DFT results

ωB97X-D3(BJ) run on gas-phase reaction SnClI + HI → SnI2 + HCl finished: length of the reacting Sn–Cl bond in the first reactant = 2.35 Å, BO_Mayer(Sn–Cl) of the reacting bond in reactant 1 = 1.01, atomic charge of Sn in the first reactant from Hirshfeld population analysis = 0.42 e, r(H-I) for the reacting bond of reactant 2 = 1.61 Å, H-I Mayer BO (reacting bond, reactant 2) = 0.99
ωB97X-D3(BJ) run on the transition state of the gas-phase silylation SnCl2 + SiH2Cl2 → Sn(SiHCl2)Cl + HCl, singlet path finished: interatomic distance R(Sn-Cl) of the cleaving bond = 2.71 Å, Sn-Cl Mayer bond order (breaking bond) = 0.49, interatomic distance R(H-Si) of the cleaving bond = 1.91 Å, H-Si Mayer bond order (breaking bond) = 0.30, bond-forming Sn···Si distance = 2.80 Å, Mayer bond order of the developing tin–silicon bond = 0.55
ωB97X-D3(BJ) run on gas-phase reaction Sn(OH)3Cl + H2O → Sn(OH)4 + HCl finished: length of the reacting Sn–Cl bond in the first reactant = 2.29 Å, BO_Mayer(Sn–Cl) of the reacting bond in reactant 1 = 1.00, atomic charge of Sn in the first reactant from Hirshfeld population analysis = 0.76 e, r(H-O) for the reacting bond of reactant 2 = 0.96 Å, H-O Mayer BO (reacting bond, reactant 2) = 1.00
ωB97X-D3(BJ) run on an intermediate of the gas-phase ligand exchange Sn(CH3)Cl + Al(CH3)3 → Sn(CH3)2 + Al(CH3)2Cl, singlet, with both the old and the new bonds finished: d(Sn–Cl) for the bond broken by the reaction = 2.60 Å, MBO of the Sn–Cl bond that breaks in the reaction = 0.48, d(Al–C) for the bond broken by the reaction = 2.12 Å, MBO of the Al–C bond that breaks in the reaction = 0.60, distance between the Sn and C atoms that become bonded in the reaction = 2.45 Å, Sn-C Mayer bond order (bond formed by the reaction) = 0.53